DFT results

Calculations on tetragonal CaBe₂N₂ in #140 with DFT-r2SCAN yield a mass density of 2.73 g/cm³, an E_compound − E_competing phases of -92 meV per atom and an E_coh of 5.13 eV per atom.